Simulation summary

C2Cl4S2 in P2_1/c, #14; rVV10; volume: 21.3 Å³ per atom
Cs2MnCl5Br in I4mm, #107; r2SCAN+rVV10; formation energy: -1.83 eV per atom
Ca2Pt2Sn in Immm, #71; DFT (PBEsol); phonon-limited resistivity at 300 K: 22.2 μΩ cm
MgHfZn in P4/nmm, #129; r2SCAN meta-GGA; lowest optical phonon at the zone centre (negative if imaginary): 95.44 cm⁻¹
ordered Cd0.2Zn0.8Se0.8Te0.2 in R3m, #160, +0.8% biaxial strain in the (11-20) plane; HSE06 hybrid DFT; calculated smallest direct gap: 0.572 eV; energy relative to the unstrained cell: 1.061 meV/atom; mean in-plane stress, positive in tension: 0.834 GPa
Tl3AsO4 in P6_3, #173; DFT-LDA; calculated band gap: 2.33 eV
Hf4GaGeC2 in P-6m2, #187; HSE06 hybrid DFT (remark: doubtful: it includes the strain energy of another functional's geometry); formation energy: -0.88 eV per atom
IBrCl2 in P-1, #2, at 4 GPa; HSE06+D3; lattice constant a: 5.170 Å; lattice constant b: 5.450 Å; lattice constant c: 8.177 Å; density: 4.320 g/cm³; mean distance to the nearest neighbour: 2.448 Å; shortest distance from Br to its first shell of neighbours: 2.462 Å
Sn4Si3C in P3m1, #156, +2.25% biaxial strain in the (0001) plane, other dimensions held; DFT (PBEsol); calculated band gap: 0.00 eV
BaAg2PtSi in I4mm, #107; DFT (PBEsol); lowest optical phonon at the zone centre (negative if imaginary): 67.80 cm⁻¹; resistivity from phonons at 300 K (in the basal plane): 34.77 μΩ cm; resistivity from phonons at 300 K (along c): 30.02 μΩ cm; electron-phonon coupling constant λ: 0.547; electrons' mean free path at 300 K: 5.051 nm
Na2CaCl4 in C2/m, #12; MACE-MPA-0 (machine-learned potential); volume: 27.3 Å³ per atom
KRhTe2 in P-3m1; r2SCAN meta-GGA; calculated band gap: 0.70 eV
InGa5BAs7 in R3m, #160, -1.5% uniaxial strain along [0001]; PET-OMAD-S+D3(BJ) (machine-learned potential) (remark: without LO-TO splitting); highest zone-center phonon: 638 cm⁻¹
W2V2CN3 in Pm, #6; r2SCAN+rVV10; density of states within about 0.2 eV of the Fermi level: 0.379 states/eV per atom
Ga3AlAsBi3 in Pmm2, #25; r2SCAN meta-GGA; formation energy: -0.11 eV per atom
ScSbCr2O6 in R3, #146; HSE06 hybrid DFT (remark: not the ground state); magnetic moment: 0.60 μB per atom